monoclinic HfO2 (space group P2_1/c), Pd_Hf, net spin 1 μB at charge -3 and 0 μB at charge -4 by hybrid DFT (HSE06) (remark: it has rearranged away from the named sites; a lower electronic state was found; such values missed their lab check) => relaxation energy (charge -3, from the geometry of charge -4) 1.92 eV, relaxation energy (charge -4, from the geometry of charge -3) 1.93 eV
Si, Au_Si–In_Si, net spin 2 μB at charge 0 and 1 μB at charge -1 by HISS (remark: the spin is unsure; such values missed their lab check) => relaxation energy (charge 0, from the geometry of charge -1) 0.16 eV, Huang Rhys factor (charge 0, from the geometry of charge -1) 10, effective phonon energy (charge 0, along the 0/-1 configuration coordinate) 15 meV, relaxation energy (charge -1, from the geometry of charge 0) 0.16 eV, Huang Rhys factor (charge -1, from the geometry of charge 0) 10, effective phonon energy (charge -1, along the 0/-1 configuration coordinate) 15 meV
β-Si3N4, C_i, net spin 1 μB at charge +3 and 0 μB at charge +2, in a metastable form at charge +2 by DFT (r2SCAN) (remark: from an extrapolated curve; such values missed their lab check) => relaxation energy (charge +3, from the geometry of charge +2) 1.51 eV, Huang Rhys factor (charge +3, from the geometry of charge +2) 22
4H-SiC, Ni_Si, on the hexagonal site of Si, net spin 2 μB at charge 0 and 3 μB at charge -1 by hybrid DFT (HSE06) (remark: such values missed their lab check) => relaxation energy (charge 0, from the geometry of charge -1) 0.26 eV, Huang Rhys factor (charge 0, from the geometry of charge -1) 3.8, effective phonon energy (charge 0, along the 0/-1 configuration coordinate) 57 meV, relaxation energy (charge -1, from the geometry of charge 0) 0.28 eV, Huang Rhys factor (charge -1, from the geometry of charge 0) 3.9, effective phonon energy (charge -1, along the 0/-1 configuration coordinate) 61 meV
α-quartz SiO2, S_O–V_O, net spin 1 μB at charge -1 and 0 μB at charge -2, in a metastable form at charge -2 by DFT (r2SCAN) (remark: the same atoms are lower as another defect; one charge would lose its carrier to a band; such values missed their lab check) => relaxation energy (charge -1, from the geometry of charge -2) 2.01 eV, Huang Rhys factor (charge -1, from the geometry of charge -2) 56, effective phonon energy (charge -1, along the -1/-2 configuration coordinate) 32 meV, effective phonon energy (charge -2, along the -1/-2 configuration coordinate) 39 meV, emission width at 0 K (hole capture at charge -2) 0.66 eV
GaN, Ir_Ga, net spin 0 μB at charge +2 and 1 μB at charge +1 by HISS (remark: such values missed their lab check) => relaxation energy (charge +2, from the geometry of charge +1) 0.69 eV, Huang Rhys factor (charge +2, from the geometry of charge +1) 15, effective phonon energy (charge +2, along the +2/+1 configuration coordinate) 42 meV, relaxation energy (charge +1, from the geometry of charge +2) 0.73 eV, Huang Rhys factor (charge +1, from the geometry of charge +2) 15, effective phonon energy (charge +1, along the +2/+1 configuration coordinate) 43 meV